Computed values

- FeCoP4 (P2/m), neutral Co vacancy, 24-atom cell, from the pure elements: rMS-RPBEl (remark: doubtful: it includes the strain energy of another functional's geometry) defect formation energy 3.52 eV
- Ga2Te5 (I4/m), (101) surface, 5.1 Å film: N12-SX IP 5.54 eV
- ordered In0.75Ga0.25Sb (I-42m, #121), Pb_Ga, 1/4 substitution: DFT-r2SCAN a 6.513 angstrom, c-axis length 12.98 angstrom, average bond length at the dopant site (4 nearest neighbors) 2.951 angstrom, relative change in volume per atom 2.684 %
- La2Ti2SiO9 (C2/m, #12), Bi_Ti (site 1 of 2), 1/4 substitution: DFT-HSE06 (remark: doubtful: a missing or small moment may come from starting with too little spin, or none) calculated max. energy gap near EF 1.840 eV, calculated energy gap between occupied and unoccupied states 0.000 eV, total spin moment per cell 0.000 μB, maximum atom-resolved spin moment 0.000 μB
- Ba2CuZn3Sn4 (P-4m2, #115), Vac_Zn[0] (4-fold site), periodic cell with 30 atoms: DFT-PBEsol mean density of states in a window of roughly ±0.4 eV centred on EF 0.365 states/eV per atom
- KRhF6(11-20) surface (R-3m, #166), 7.5 Å thick film: SevenNet-l3i5 (machine-learned potential) specific surface energy 0.08 J/m2
- ordered Ga0.375Al0.625As (Pmm2, #25), Hg_Ga (site 1 of 2), 1/6 substitution: DFT-r2SCAN a 4.004 angstrom, unit cell dimension b 8.079 angstrom, c-axis length 11.44 angstrom, average bond length at the dopant site (4 nearest neighbors) 2.609 angstrom, relative change in volume per atom 1.275 %
- GeSiN2O (Cc), (010) surface, 11.3 Å film: MACE-MPA-0 (machine-learned potential) specific surface energy 1.68 J/m2
- AuAg8In3 (P3m1, #156), In_Ag[0] (site 3 of 8), 48-atom supercell, referenced to the pure elements: DFT-PBEsol defect formation energy -0.41 eV
- orthorhombic gadolinium trifluoride(010) surface, 10.4 Å thick film: HSEsol calculated energy gap 8.98 eV; vs experiment: GdF3 (Pnma): band gap = 11.0 eV (film)
- ordered Ga0.4Al0.6N (Imm2, #44), Cd_Al (site 2 of 2), 1/15 substitution: r2SCAN+rVV10 energy of substitution 6.20 eV
- LaIr4Ge6 (I-42m), (001) surface, 13.4 Å film: MVS vacuum work function 4.94 eV